{"compound": "Br3Sb", "space_group": "P-1", "method": "TPSSh", "calculated band-gap energy [eV]": 2.77}